First-principles data

silicon on the gallium site near the interface of SiO2 on polar-face GaN (Ga-face GaN(0001)/SiO2, interface no. 1, 3.3 Å on the GaN side) was studied in HSE06 hybrid DFT (remark: one site in one model; this method missed its lab check), where its transition level above valence band of GaN (+1/0) equals 2.94 eV.
Pt substituting for Zn (Pt_Zn) in wurtzite zinc(II) oxide [P63mc, No. 186] (net spin moment: 1 μB for charge +1, 0 μB for charge 0) was studied in HSE06 hybrid DFT (remark: the spin is unsure; such barriers missed their lab check, and real ones can be far lower), where its classical capture barrier from the configuration-coordinate curves (electron capture at charge +1) equals 0.03 eV, its Marcus capture barrier (electron capture at charge +1) equals 0.03 eV and its Marcus capture barrier (hole capture at charge 0) equals 0.15 eV.
Within HSE06 (partly with r2SCAN force constants) + T-matrix and Boltzmann transport, a B interstitial (B_i) in diamond-cubic germanium [Fd-3m, No. 227] (defect charge -1, carrier-phonon scattering not included) (remark: the same calculation in r2SCAN missed its lab check on dopants that give free carriers; rough, as its electronic state depends on the k-points) is found to have a threshold defect concentration (lowering the lattice thermal conductivity at 300 K by 10%) of 5.3e+18 cm⁻³ and a threshold defect concentration (lowering the lattice thermal conductivity at 300 K by 50%) of 8.6e+19 cm⁻³.
Within DD-PBE0 on HSE06 geometries, the N-Ti pair (N_O–Ti_Zr) in monoclinic zirconium oxide (charge 0, spin 1/2, on the O site with 3 Zr at a mean 2.09 Å, about C1 symmetry, nucleus: Zr with 6 O at 2.05 to 2.25 Å and 1 N at 2.18 Å, 2.18 Å from the atom with the most spin) (remark: this charge is never the stable one) is found to have a net spin on the atom (in its Voronoi cell) of 0.004 electrons.
A surface Hf atom (bonded to 6 O, and to O of the adsorbate; 1.2 Å below the adsorbate-free surface's top heavy atom) beside intact adsorbed N2O on hydroxylated monoclinic HfO2(001), with 7.6 bridging OH per nm² (coverage 0.95 per nm²) was studied in HSE06 ΔSCF on r2SCAN+rVV10 geometries (remark: its lab check passed, but had no case like this; less sure for a transition metal in a compound), where its core-level Hf 4f7/2 binding-energy shift (relative to the substrate's own line) equals 0.08 eV.
Within HSE06 on r2SCAN+rVV10 geometries, polar orthorhombic (Pca21) Hf0.5Zr0.5O2 with Sc on 12.5% of the cation sites and compensating vacancies on 3.12% of the O sites (Hf14Zr14Sc4O62 SQS (one configuration), (001) film strained biaxially by +2%, collective polarization reversal, o-t-o path) (remark: not checked against measurements; the tetragonal structure is distorted) is found to have a switching barrier of 22.7 meV per formula unit.
cubic BN (F-43m) with Ge on 6.25% of the N sites (5.3×10²¹ cm⁻³) (periodic array of neutral dopants, at the undoped r2SCAN lattice, site symmetry -43m, no spin-orbit coupling) was studied in HSE06 on r2SCAN geometries (remark: not checked against measurements; another form is close in energy, and other methods may prefer it; its carriers are neither clearly free nor bound), where its shift of the conduction band edge on doping (aligned at the host's cores) equals 0.080 eV, its spectral weight kept by the conduction band edge equals 93 % and its share of the conduction band edge on Ge equals 8.1 %.
The reaction O-H* + O-Ta(OEt)4* → (O)2Ta(OEt)3* + EtOH (later ligand exchange; following O-H* + Ta(OEt)5 → O-Ta(OEt)4* + EtOH; the grafted Ta is bonded to one O and one OH of the surface) on amorphous SiO2 with 4.1 × 10¹⁴ OH groups/cm² (slab area 1.45 nm² per cell) was studied in HSE06-D3(BJ)//r2SCAN+rVV10 with a ωB97M-V cluster correction (remark: r2SCAN+rVV10 missed its lab check on barriers; one patch of a glass that a learned potential made), where its activation barrier equals 0.44 eV, its reverse barrier (from the adsorbed products) equals 0.69 eV and its overall barrier (largest rise from any state to a later one, desorption included) equals 1.00 eV.
Interstitial Li in GaAl7N8 [Cm] (an ordered alloy, in the growth that favours it most, with chemical potentials relative to the elements of -0.55 eV for Li) was studied in r2SCAN with HSE06 band edges (remark: a lower state may be missing; not checked against measurements), where its formation energy with Fermi level at valence band top (charge +1) equals -0.94 eV, its formation energy with Fermi level at valence band top (charge -1) equals 9.65 eV and its formation energy with Fermi level in mid gap equals 1.68 eV.
the aqueous cleavage of the Si-Ge bond of SiH2(GeH3)-GeH3 (a cluster model of SiGe) by OH⁻ (6 further explicit waters, etchant at 1 mol/L, associative path) was studied in ωB97M-V/C-PCM//B3LYP-D4 (remark: this method missed its lab check; the change with temperature is unreliable; ωB97M-V's barriers for Ge and SiGe are far above those from measured etch rates), where its log10 of the Eyring rate per bond in s⁻¹ (80 °C, 1 mol/L of etchant) equals 4.2.
the reaction Cu(hfac)* → Cu* + hfac* on Al/Cu-terminated η2-CuAl(001) (axes b < c < a) (hfac: hexafluoroacetylacetonate) was studied in harmonic transition-state theory on optB88-vdW//rev-vdW-DF2 (remark: the same calculation in rev-vdW-DF2 missed its lab check on barriers), where its log10 of the forward rate constant in s⁻¹ (200 °C) equals 4.7, its log10 of the forward rate constant in s⁻¹ (300 °C) equals 6.1, its log10 of the forward rate constant in s⁻¹ (400 °C) equals 7.1 and its log10 of the backward rate constant in s⁻¹ (300 °C, per site at unit coverages) equals 6.3.
The band of the antisymmetric C-H stretch of CH3 bonded to N (2 modes per cell) at the reacting site after the step SiMe3* → SiMe2* + Me* (earlier: SiMe3(NMe2) dissociates at its bond to NMe2) on clean Ru(0001) surface (supercell cross-section 1.0 nm²) was studied in rev-vdW-DF2 (remark: not checked against measurements; the product may have lower forms), where its infrared intensity (per cell, field normal to the surface) equals 6.0 km/mol.
the reaction HCOOH* + Cl* → HCOO* + HCl* on Mo(321) precovered with 7.2 Cl per nm² (cell cross-section 1.11 nm^2) was studied in harmonic transition-state theory on rev-vdW-DF2 (remark: this method missed its lab check on clean surfaces' barriers; the barrier may be too high, as the path starts above the reactants' lowest state; the layer rearranges into a higher form than its reference, and a lower one may exist), where its log10 of the backward rate constant in s⁻¹ (300 °C, per site at unit coverages) equals 6.8.
(Ca, Nb):ZrO2, antipolar orthorhombic Pbca, Ca/(all cations) = 3.12%, Nb/(all cations) = 6.25% (zero external stress, random alloy modelled by one Zr29Nb2CaO64 SQS) was studied in r2SCAN meta-GGA (remark: not checked against measurements), where its shortest edge of the pseudocubic cell equals 5.041 Å, its middle edge of the pseudocubic cell equals 5.099 Å and its longest edge of the pseudocubic cell equals 5.267 Å.
Within r2SCAN meta-GGA, an In atom (bonded to 5 O; to 6 O without the defect; 2.35 Å from the defect) at an O vacancy with one H 3.6 Å away (charge -1; as H on metal; the missing O was bonded to 1 In and 3 Zn; the metals nearest to the vacant site are In at 2.0 Å, Zn at 2.1 Å, In at 2.4 Å, In at 2.6 Å and Zn at 3.1 Å) in amorphous In-Zn oxide (In:Zn = 1:1) (remark: not checked against measurements; a learned potential made the glass; it may ionize in a larger cell; metals trap two of the electrons, and in HSE06 such forms are almost never as stable as charge +1; without the cell's charged background, about 0.2 eV higher per unit of positive charge; with the core hole its sign may differ) is found to have an initial-state In 1s binding-energy shift (relative to its element's mean in the defect-free film) of -0.02 eV and an initial-state In 1s binding-energy shift (relative to the same atom without the defect) of 0.35 eV.
Within r2SCAN ΔSCF on r2SCAN+rVV10 geometries, a Si atom (bonded to 2 H and 2 N, and to N of the surface) of intact adsorbed SiH2(NHtBu)2 on beta-Si3N4 (0001) (clean surface) (adsorption density 0.67 nm⁻²) (remark: its lab check passed, but had no case like this; the surface is metastable, as it has a lower form; partly dissociated, with a bond stretched by over 18%; at best metastable, as a reacted form is lower) is found to have a core-level Si 2p3/2 binding energy (from the vacuum level of the adsorbate-free surface, calibrated to one measured line) of 106.69 eV, a core-level Si 2p3/2 binding-energy shift (relative to the substrate's own line) of -0.12 eV, an initial-state part of the Si 2p3/2 shift (relative to the substrate's own line) of -0.21 eV and a final-state (screening) part of the Si 2p3/2 shift (relative to the substrate's own line) of 0.09 eV.